Formula; Space group; Case; Functional; Remark; Result
AlPd2; I4/mcm; -; LDA; doubtful: it includes the strain energy of another functional's geometry; energy of formation -0.7 eV per atom
Ir2Ru3Cu3; P-3m1; 2/2 superlattice; PBEsol; -; volume 13 Å³ per atom
CoLaGe2Si; I4mm; -; HSE06; -; calculated band gap 0.0 eV
Sb2S2Te; -; 2D sheet; TASK; -; electron affinity 4.4 eV
V4NbTa; F-43m; -; r2SCAN; -; "density 8.796 g/cm³; mean distance to the nearest neighbour 2.661 Å; lattice constant a 7.118 Å; mean distance from V to its 6 nearest neighbours 2.517 Å"
molybdenum monoarsenide; I41md; -; HSE06; -; "density of states within about 0.4 eV of the Fermi level 0.486 states/eV per atom; shear modulus (Hill average) 105.0 GPa; Young's modulus (Hill average) 270.6 GPa; elastic constant C11 353.5 GPa; elastic constant C12 175.3 GPa; elastic constant C13 147.3 GPa"
NbTaBi2O8; P2; 1/1 superlattice; r2SCAN; -; "density 8.523 g/cm³; mean distance to the nearest neighbour 2.004 Å; lattice constant a 5.273 Å; lattice constant b 5.653 Å; lattice constant c 5.392 Å; β of the conventional cell 96.38 °"
ZnMgO2; P3m1; 3/3 superlattice; rigid-ion Morse (force field); -; volume 12 Å³ per atom